{"compound": "Si-I", "system": "complex of C at an interstitial site and a N substitutional, C1-symmetric defect with net charge -1", "method": "PBEsol at r2SCAN's lattice", "mean distance from N to 3 Si neighbours (for the defect's N, 64-site cell, one k-point) [Å]": 1.777, "mean distance from C to 4 Si neighbours (for the defect's C, 64-site cell, one k-point) [Å]": 1.976}